formula & system & method & remark & adsorbate net charge from Bader charge analysis [e] & ΔWF on adsorption [eV] & highest harmonic wavenumber of the adsorbate [1/cm] \\
\hline
Ir(MeCp)(chd) adsorbed on Ir(211) precovered with 7.7 O per nm² & 1.82 nm² cell, chd: 1,3-cyclohexadiene & rev-vdW-DF2 & an adsorbate's ring lies on the surface, and has nearly left its metal; an adsorbed state may be short-lived & 0.50 & -1.50 & 3090 \\
Co(acac)3 adsorbed on Co/Si-terminated CoSi(100) precovered with 1.9 N(CH3)2 per nm² & 1.56 nm² cell, acac: acetylacetonate & rev-vdW-DF2 & - & -0.96 & -0.69 & 3138 \\
SiH2I2 adsorbed on Ru/Si-terminated CsCl-type RuSi(110) precovered with 16.5 Ru per nm² & supercell area of 0.97 nm² & rev-vdW-DF2 & the program warned about an electronic state; an adsorbed state may be short-lived; it may split as it lands & 0.21 & -1.30 & 2180 \\
HCHO adsorbed on CH2CHCH2-precovered Mo(110) with 2.7 CH2CHCH2 per nm² & supercell area of 1.12 nm² & rev-vdW-DF2 & - & -1.02 & -0.07 & 2929 \\